First-principles data

| crystal | symmetry | theory | remark | ω$_{max}$(Γ) [cm^-1] |
|---|---|---|---|---|
| WCuSr$_{2}$S$_{6}$ | Fm$\bar{3}$m | PET-OMAD-S (machine-learned potential) | without LO-TO splitting | 455 |